[r2SCAN] Rb2PmTbO4 in P2/m: hole eff. mass (10° from a) = 1.9 mₑ, effective hole mass parallel to b = 2.3 mₑ, hole effective mass at 10 degrees from the direction perpendicular to the ab plane = 4.0 mₑ